Computed values

formula, space group, case, theory, remark, result
michenerite (PdBiTe), -, "neutral H interstitial (H_i), 24-atom cell, from the pure elements", DFT-PBEsol, -, formation energy 0.45 eV
Mg4NiCu2, R-3m, -, DFT (LDA), doubtful: it includes the strain energy of another functional's geometry, formation energy -0.05 eV per atom
ZrTiZn4, F-43m, "Li substituting for Zn, 1 in 16", DFT-HSE06, -, substitution energy 0.55 eV
Mg2Rh, Cmcm, "(001) surface, 13.4 Å film", DFT-r2SCAN, -, surface energy 0.93 J/m²
ZrPd9Sb2, P4/mmm, "neutral O interstitial (O_i), 24-atom cell", DFT-r2SCAN, -, density of states within about 0.4 eV of the Fermi level 0.409 states/eV per atom
HfZr3CN3, P4mm, "(110) facet, 4.6 Å film", DFT-HSE06, doubtful: it includes the strain energy of another functional's geometry, surface energy 1.67 J/m²
Ti4Ru5Ga, P4/mmm, -, DFT-r2SCAN, -, lattice constant a 3.064 Å; lattice constant c 15.16 Å; density 8.941 g/cm³; mean distance to the nearest neighbour 2.624 Å; shortest distance between two atoms 2.603 Å
MnSe2O5, C2/c, "neutral Se self-interstitial (Se_i), 32-atom cell", r²SCAN+rVV10, -, net spin moment of the cell 20 μB; largest spin moment on one atom 4.358 μB
Mg3RhPt2, P-3m1, "(10-10) facet, 3.8 Å film", DFT-HSE06, -, theoretical band gap 0.00 eV
Pb2SSe, Fmmm, -, BEEF-vdW, doubtful: it includes the strain energy of another functional's geometry, formation energy -0.61 eV per atom
CaPb4S5, I4/m, "neutral Pb vacancy, 30-atom cell, from the pure elements", N12, doubtful: it includes the strain energy of another functional's geometry, formation energy 2.56 eV
ScPd2AgGa2, P-3m1, -, r²SCAN+SOC, -, density of states within about 0.4 eV of the Fermi level 0.424 states/eV per atom